Computed values

Cs$_{2}$CaClI$_{3}$ [Immm]; DFT (r2SCAN) (remark: doubtful); conduction-band effective mass: 0.36 m_e
K$_{2}$AlF$_{6}$ [P-3m1]; OFR2; ΔE$_{f}$: -2.83 eV/atom
ZrPtSnSe$_{6}$ [P3m1]; r²SCAN+rVV10; ΔE$_{f}$: -0.82 eV/atom
NaLi$_{3}$PtO$_{4}$ [P1], ordering with Cm symmetry, 54% of pairs unlike; r²SCAN+rVV10; V/N: 10.6 Å3/atom
Sc$_{3}$Ru$_{2}$Fe [P4/mmm], at p = 12 GPa; DFT-PBEsol; lattice parameter a: 3.079 Å; unit cell dimension c: 9.174 Å; crystal density: 7.502 g/cm^3; average nearest-neighbor distance ⟨d$_{NN}$⟩: 2.652 Å; mean first-shell distance at the Sc site: 2.795 Å
Mn$_{4}$Pt$_{2}$Pd$_{2}$CoNi$_{3}$ [I4mm]; DFT (LDA); net magnetic moment μ: 1.40 μB per atom
K$_{3}$TeO$_{3}$F$_{3}$ [R3], biaxially strained by -3% in the (0001) plane; SevenNet-l3i5+D3(BJ) (machine-learned potential); V/N: 17.0 Å3/atom
Nb3Mo3PbGe [R3], +3% uniaxial strain along [0001], other dimensions held; hybrid DFT (HSE06); calculated E$_{gap}$: 0.00 eV
MnCoLiAu$_{6}$ [Cm]; r²SCAN+rVV10 (remark: doubtful: it includes the strain energy of another functional's geometry); ΔE$_{f}$: -0.15 eV/atom
HfIrSn [Pnma]; DFT-PBEsol; ΔE$_{f}$: -0.55 eV/atom
FeCoPI, two-dimensional (2D) nanosheet, both in-plane lattice constants changed by +3%; DFT (r2SCAN); average nearest-neighbor distance ⟨d$_{NN}$⟩: 2.246 Å; thickness t measured between outermost atomic centres: 2.569 Å
Fe$_{3}$Pt$_{12}$Al [P4/mmm], (001)-plane biaxial strain: +2.25%, cell clamped out of plane; hybrid DFT (HSE06); calculated E$_{gap}$: 0.00 eV
C$_{6}$H$_{9}$FO$_{4}$ [P2$_{1}$2$_{1}$2$_{1}$], at p = 4 GPa; GW (G0W0@r²SCAN); calculated E$_{gap}$: 7.68 eV
NiRe$_{2}$O$_{8}$ [P-3], uud spin arrangement; HSE12s; calculated E$_{gap}$: 5.05 eV
WMo$_{2}$Pt$_{2}$ [I4mm]; EAM (force field) (remark: doubtful: it relaxed to a cell whose proportions differ from the given one's by over 8%); bulk modulus: 242 GPa
Pt$_{5}$Cu$_{3}$ [P4/mmm]; HSEsol; electronic density of states near the Fermi level (within about 0.2 eV): 0.699 states/eV per atom